Calculated properties

* gallium aluminum arsenide GaAlAs₂ (P3m1, no. 156), biaxially strained by +1.5% in the (0001) plane, cell otherwise fixed: PBEsol (remark: doubtful) longest distance from As to its first shell of neighbours 2.492 Å
* indium aluminum phosphide InAl₃P₄ (P3m1, no. 156), ε_biax = +1% in the (112̄0) plane: PBEsol electron effective mass 0.41 electron masses
* molybdenum trioxide (MoO₃) (Cmcm, no. 63), under 1 GPa pressure: rev-vdW-DF2 longest distance from O to its first shell of neighbours 1.942 Å, change in volume -2.873 %
* alpha-quartz silica (P3₁21, no. 152): HSE06 computed band gap 7.43 eV; vs expt.: band gap 9.3 eV (quartz, single crystal, 298 K, indirect)
* tin lead silicide Sn₂PbSi₅ (Cmm2, no. 35): PBEsol computed band gap 0.00 eV
* intermetallic LaGa₂ (P6/mmm, no. 191), same cell size and shape as LaCu₂: PBEsol density of states within about 0.2 eV of the Fermi level 0.560 states/eV per atom, mean Fermi velocity 4.576 10⁵ m/s
* BiSbTe3, sheet: PBEsol ionization energy 5.07 eV
* ScLaBiRuO₆ (R3, no. 146): PBEsol formation energy -2.31 eV per atom
* CoNiSi2 (Pmc21), -2.4% biaxial strain in the (001) plane, other dimensions held: PBE density of states within about 0.2 eV of the Fermi level 0.330 states/eV per atom
* hafnium oxide (HfO₂) (Pca2₁, no. 29), under uniaxial strain of +1% in the [100] direction: r²SCAN computed band gap 4.89 eV; vs expt.: HfO2 (phase not stated): band gap 6.0 eV (gate oxide)
* Bi2RuFeO6 (R3), +3% biaxial strain in the (0001) plane, other dimensions held: PBE magnetic moment 0.60 μB per atom
* Zr₂TiSiO₈ (I4̄m2, no. 119): SevenNet-l3i5 (machine-learned potential) (remark: without LO-TO splitting) highest zone-center phonon 914 cm⁻¹